compound; space group; case; functional; result
hexagonal potassium lanthanum fluoride; P6̄, hexagonal; ion: F, by: vacancy; the learned potential PET-MAD (on structures that it relaxed and DFT didn't); "migration barrier for F by vacancies, by a learned potential 0.32 eV; migration barrier for F by vacancies in all three directions, by a learned potential 0.33 eV"
K₂PaF₇ (potassium heptafluoroprotactinate(V)); C2/c, monoclinic; ion: F, by: vacancy; the learned potential PET-MAD (on structures that it relaxed and DFT didn't); migration barrier for F by vacancies, by a learned potential 0.16 eV
LuYF6; P21/m; ion: F, by: vacancy; the learned potential PET-MAD (on structures that it relaxed and DFT didn't); "migration barrier for F by vacancies, by a learned potential 0.16 eV; migration barrier for F by vacancies in all three directions, by a learned potential 0.36 eV"